Computed values

Compound; Space group; Case; Functional; Result
InAl₄P₅; R3m; ε_biax = +0.5% in the (0001) plane; WC; calculated bandgap energy 1.04 eV
HfRuCoGa; F4̄3m; -; OFR2; E_f -0.57 eV/atom
Mg2Bi2S4BrCl; Cm; -; HSE06; E_f -1.07 eV/atom
Ag₂B; Fm3̄m; -; LDA; DOS within ~0.4 eV of E_F 0.409 states/eV per atom